Computed values

Within r2SCAN, the neutral point defect V_Ca in Ca6HfO8 [#225] (Ca-rich) is found to have an E_form of 9.51 eV.

Within r2SCAN, the neutral point defect V_Mn in B2 MnRh (Mn-rich) is found to have an E_form of 2.58 eV.

Within r2SCAN, the neutral point defect V_Ga in B2 IrGa (Ga-rich) is found to have an E_form of 0.09 eV.

The neutral point defect V_Cu in CuHg2AlSe4 [#82] (Cu-rich) was studied in r2SCAN+rVV10, where its E_form equals 0.39 eV.

The neutral point defect V_Cu in chalcopyrite copper gallium sulfide (Cu-rich) was studied in r2SCAN, where its E_form equals 0.60 eV.

Within r2SCAN, a neutral Zn vacancy in BaZn2Sn2 [P4/nmm] (site 2a at 0.75 0.25 0, Zn-rich) is found to have an E_form of 0.67 eV.

The neutral point defect V_Cu in stannite copper manganese tin selenide (Cu-rich) was studied in r2SCAN, where its E_form equals 0.36 eV.

A neutral P vacancy in Ca2ZnAsP [Cmc21] (P-rich) was studied in r2SCAN, where its E_form equals 3.44 eV.

The neutral point defect V_O in monoclinic gallium oxide (4i site at (0.5, 0, 0.76), O-rich conditions) was studied in r2SCAN, where its E_form equals 4.34 eV.

Within r2SCAN, the neutral point defect v_V in tetragonal lanthanum vanadate (V-rich) is found to have an E_form of 13.47 eV.

The neutral point defect V_Sb in Al8SbAs7 [#216] (Sb-rich) was studied in r2SCAN, where its E_form equals 3.59 eV.

Within r2SCAN, the neutral point defect V_Zr in Zr2S [#58] (Wyckoff position 4g (0.42, 0.25, 0), Zr-rich limit) is found to have an E_form of 1.71 eV.

The neutral point defect V_N in La3Ni2B2N3 [#139] (2b lattice site, (x, y, z) = (0, 0, 0.5), N-rich chemical potential limit) was studied in r2SCAN, where its E_form equals 2.92 eV.

The neutral point defect V_Ga in Y3Pt2Ga9 [#71] (Wyckoff 2d, x = 0.5, y = 0, z = 0.5, gallium-rich growth conditions) was studied in r2SCAN, where its E_form equals 0.81 eV.

Within r2SCAN, the neutral point defect V_F in CsBC3ClF9 [#198] (12b lattice site, (x, y, z) = (0.01, 0.74, 0.95), F-rich chemical potential limit) is found to have an E_form of 4.42 eV.

Within r2SCAN, the neutral point defect V_Mg in MgAuGa [#189] (Mg-rich) is found to have an E_form of 1.47 eV.